{"formula": "intermetallic YRhSn", "sg": "Pnma", "xc": "r2SCAN", "atomic volume [Å^3/atom]": 21}
{"formula": "C₈H₈Ag₂N₄O₅S", "sg": "P1̄", "xc": "r2SCAN+rVV10", "principal component of the electric field gradient at the sulfur site [×10²¹ V/m²]": -1.27, "electric field gradient asymmetry η at the sulfur nucleus": 0.29, "abs(CQ) for S [MHz]": 2.13, "highest zero-field quadrupole resonance frequency of the S nuclei [MHz]": 1.08}